Calculated properties

r2SCAN gives PdCsAs (P21/c) a magnetic moment per atom of 0.00 μ_B/atom.